Computed values

The reaction TaCl5 → TaCl4* + Cl* on clean Cu(111) surface (simulation cell cross-section 0.88 nm²) was studied in r2SCAN+rVV10 (remark: not checked against measurements), where its energy of the adsorbed products relative to the separated reactants, with surface annealing equals -2.05 eV.
Within r2SCAN+rVV10//rev-vdW-DF2, the reaction N2H4* → 2 NH2* on Mo/N-terminated β-Mo2N(001) (remark: not checked against measurements) is found to have a reaction energy with each species adsorbed separately of -2.37 eV.